Computed values

formula  symmetry  case  method  result
InGeS3  P-31m  (0001) surface, terminated by 3 S, with Ge beneath  r²SCAN+rVV10  outward relaxation of surface S atoms relative to the slab center 0.00 Å
perovskite SmTiO3  -  (100) surface, terminated by 2 O, with Sm beneath  r²SCAN+U  outward relaxation of surface O atoms relative to the slab center -0.22 Å
Tm3Al2  P42/mnm  (101) surface, Tm-terminated, with Al beneath  r2SCAN meta-GGA  outward relaxation of surface Tm atoms relative to the slab center -0.11 Å
LaIr3B2  P6/mmm  (10-11) surface, terminated by a half-occupied layer of Ir, with B beneath  r2SCAN meta-GGA  outward relaxation of surface Ir atoms relative to the slab center -0.47 Å
monoclinic ScOF  -  (001) surface, O-terminated, with F beneath  r2SCAN meta-GGA  outward relaxation of surface O atoms relative to the slab center -0.11 Å
MgHg2Cd2Se5  I-4m2  (100) surface, ending in MgHg2Cd2Se5 over MgHg2Cd2Se5  r²SCAN+rVV10  outward relaxation of surface Mg atoms relative to the slab center -0.46 Å; outward relaxation of surface Hg atoms relative to the slab center -0.57 Å; outward relaxation of surface Cd atoms relative to the slab center -0.55 Å
TaNb11  Immm  (001) surface, terminated by 4 Nb, with TaNb3 beneath  r2SCAN meta-GGA  outward relaxation of surface Nb atoms relative to the slab center -0.18 Å
InAs  -  (110) surface, InAs-terminated, with InAs beneath  r²SCAN+rVV10  outward relaxation of surface In atoms relative to the slab center -0.48 Å; outward relaxation of surface As atoms relative to the slab center 0.27 Å